First-principles data

When the gamma-tellurium dioxide(100) surface (P2₁2₁2₁, orthorhombic) (10.7 Å film) is calculated with DFT-PBEsol, the EA is 3.72 eV.

When the (010) surface of Ga2PAs (P21/m) (9.8 Å film) is calculated with HSE12, the EA is 3.91 eV.

When the (11-20) surface of BaV2F6 (P-31m) (11.0 Å film) is calculated with DFT-PBEsol (remark: not the ground state), the EA is 2.43 eV.

When the Ag₂CdGeSe₃Te(010) surface (Cm, monoclinic) (16.8 Å film) is calculated with DFT-HSE06, the EA is 4.64 eV.

When a two-dimensional crystal of W₃Mo₂S₆Se₄ (Cm, monoclinic) (2 layers) is calculated with r2SCAN+rVV10, the EA is 4.02 eV.

When the scandium aluminate perovskite(100) surface (5.2 Å film) is calculated with DFT-PBEsol, the EA is 2.77 eV.

When the (100) surface of K2NaSbO4 (I-4) (12.2 Å film) is calculated with DFT (LDA), the EA is 3.50 eV.

When a two-dimensional crystal of InGa₃Se₄ (P2/m, monoclinic) (2 layers) is calculated with PBEsol+D3(BJ), the EA is 4.01 eV.

When a sheet of Cu2CrS4 (P-42m) (1 layer) is calculated with DFT (LDA), the EA is 5.37 eV.

When the Hg₄ZnS₅(100) surface (I4̄m2, tetragonal) (6.1 Å film) is calculated with DFT (LDA), the EA is 4.50 eV.

We ran DFT-r2SCAN on the (010) surface of GaAlN2 (Cm) (4.7 Å film) and found that its EA is 3.61 eV.

When a thin (110)-oriented layer of Pb₃S₂I₂ (about 12 Å thick (on the ordered crystal's own axes), with Ge for the outermost Pb) is calculated with DFT-HSE06, the EA is 3.67 eV.

When the RbSbF₃Br(010) surface (P1̄, triclinic) (20.4 Å film) is calculated with DFT-HSE06, the EA is 1.72 eV.

When the CsCuAs(010) surface (C2/m, monoclinic) (4.1 Å film) is calculated with DFT-r2SCAN, the EA is 2.69 eV.

When the Sr₂CdTeO₆(010) surface (C2/m, monoclinic) (11.5 Å film) is calculated with DFT-PBEsol, the EA is 4.78 eV.

When the (110) surface of In2AsSb (I-42d) (13.4 Å film) is calculated with DFT (LDA), the EA is 4.47 eV.

When the (11-20) surface of LaScO3 (P-6m2) (17.8 Å film) is calculated with TPSS, the EA is 3.93 eV.

When the CdZnO₂(010) surface (Cmc2₁, orthorhombic) (6.3 Å film) is calculated with BEEF-vdW, the EA is 5.21 eV.

When the Cd₂ZnS₂Te(010) surface (Cm, monoclinic) (4.1 Å film) is calculated with DFT-PBEsol, the EA is 3.52 eV.

When the KNa₂P(100) surface (Pmmn, orthorhombic) (4.9 Å film) is calculated with DFT (LDA), the EA is 2.54 eV.

We ran DFT-PBEsol on the aluminum niobate(010) surface (C2/c, monoclinic) (10.1 Å film) and found that its EA is 4.13 eV.

We ran DFT-PBEsol on the CsKS(100) surface (P4/nmm, tetragonal) (7.6 Å film) and found that its EA is 1.31 eV.

When the (010) surface of InAl3Sb4 (Cm) (8.9 Å film) is calculated with DFT-HSE06, the EA is 3.86 eV.

We ran DFT-r2SCAN on the BeAg₂SnTe₄(100) surface (I4̄2m, tetragonal) (15.1 Å film) and found that its EA is 4.52 eV.